[r2SCAN + SOC + Boltzmann transport with a constant mean free path] LiSr₂Ge₃ (space group Fddd), crystal structure from r²SCAN, cell edges a, b, c in order of increasing length (remark: the same calculation in r2SCAN missed its lab check; its Fermi surface is small, so slight doping could change this greatly; so anisotropic that a polycrystal's value can lie far from the mean): apparent Hall density at T = 295 K based on the magnitude of the average RH = 0.293 ×10²² cm⁻³, μ_Hall/ℓ (T = 295 K, MFP ℓ in nm) = 1.24 cm2/V·s
[r2SCAN + SOC + Boltzmann transport with a constant mean free path] C14 YOs₂ (space group P6₃/mmc), relaxed using the r2SCAN functional (remark: the same calculation in r2SCAN missed its lab check): apparent Hall density at T = 295 K based on the magnitude of the average RH = 6.67 ×10²² cm⁻³, μ_Hall/ℓ (T = 295 K, MFP ℓ in nm) = 0.721 cm2/V·s
[r2SCAN + SOC + Boltzmann transport with a constant mean free path] anti-CdI2-type Ta₂C, relaxed using the r2SCAN functional (remark: the same calculation in r2SCAN missed its lab check): apparent Hall density at T = 295 K based on the magnitude of the average RH = 0.261 ×10²² cm⁻³, μ_Hall/ℓ (T = 295 K, MFP ℓ in nm) = 7.84 cm2/V·s
[HSE06 + Boltzmann transport with a constant mean free path] La₃Pt₃Bi₄ (space group I4̄3d), relaxed using the r2SCAN functional (remark: the same calculation in r2SCAN missed its lab check; without dispersion, so weakly bound layers or chains may lie too far apart): apparent Hall density at T = 295 K based on the magnitude of the average RH = 2.03 ×10²² cm⁻³, μ_Hall/ℓ (T = 295 K, MFP ℓ in nm) = 0.767 cm2/V·s
[r2SCAN + SOC + Boltzmann transport with a constant mean free path] MgOs3B4 (space group Cmcm), r2SCAN structure, axes a < c < b (remark: the same calculation in r2SCAN missed its lab check; so anisotropic that a polycrystal's value can lie far from the mean): apparent Hall density at T = 295 K based on the magnitude of the average RH = 11.7 ×10²² cm⁻³, μ_Hall/ℓ (T = 295 K, MFP ℓ in nm) = 0.300 cm2/V·s
[LAK + Boltzmann transport with a constant mean free path] potarite (PdHg) (space group P4/mmm), relaxed using the r2SCAN functional (remark: the same calculation in r2SCAN missed its lab check): apparent Hall density at T = 295 K based on the magnitude of the average RH = 20.4 ×10²² cm⁻³, μ_Hall/ℓ (T = 295 K, MFP ℓ in nm) = 0.242 cm2/V·s
[HSE06 + Boltzmann transport with a constant mean free path] HfTe₃ (space group P2₁/m), r²SCAN meta-GGA geometry, axes labelled c, a, b from longest to shortest (remark: the same calculation in r2SCAN missed its lab check; without dispersion, so weakly bound layers or chains may lie too far apart; so anisotropic that a polycrystal's value can lie far from the mean; numerically unsure, as it hardly conducts in one direction): apparent Hall density at T = 295 K based on the magnitude of the average RH = 0.214 ×10²² cm⁻³
[HSE06 + Boltzmann transport with a constant mean free path] LaRu₄B₄ (space group P4₂/n), relaxed using the r2SCAN functional (remark: the same calculation in r2SCAN missed its lab check): apparent Hall density at T = 295 K based on the magnitude of the average RH = 0.947 ×10²² cm⁻³, μ_Hall/ℓ (T = 295 K, MFP ℓ in nm) = 3.38 cm2/V·s
[r2SCAN + SOC + Boltzmann transport with a constant mean free path] KCu₄Se₃ (space group P4/mmm), relaxed using the r2SCAN functional (remark: the same calculation in r2SCAN missed its lab check; so anisotropic that a polycrystal's value can lie far from the mean): apparent Hall density at T = 295 K based on the magnitude of the average RH = 0.607 ×10²² cm⁻³, μ_Hall/ℓ (T = 295 K, MFP ℓ in nm) = 3.16 cm2/V·s
[r2SCAN + Boltzmann transport with a constant mean free path] Sc2Ni (space group Fd-3m), r2SCAN structure (remark: this method missed its lab check; the bands' parts of the mean Hall coefficient nearly cancel, so unequal scattering could change even its sign): apparent Hall density at T = 295 K based on the magnitude of the average RH = 3.64 ×10²² cm⁻³, μ_Hall/ℓ (T = 295 K, MFP ℓ in nm) = 0.460 cm2/V·s
[HSE06 + Boltzmann transport with a constant mean free path] Ca₂Ir₂Si (space group C2/c), r2SCAN-optimized geometry with lattice parameters b < c < a (remark: the same calculation in r2SCAN missed its lab check; so anisotropic that a polycrystal's value can lie far from the mean): apparent Hall density at T = 295 K based on the magnitude of the average RH = 2.25 ×10²² cm⁻³, μ_Hall/ℓ (T = 295 K, MFP ℓ in nm) = 0.636 cm2/V·s
[r2SCAN + Boltzmann transport with a constant mean free path] LuNiBC (space group P4/nmm), relaxed using the r2SCAN functional (remark: this method missed its lab check): apparent Hall density at T = 295 K based on the magnitude of the average RH = 1.57 ×10²² cm⁻³, μ_Hall/ℓ (T = 295 K, MFP ℓ in nm) = 1.69 cm2/V·s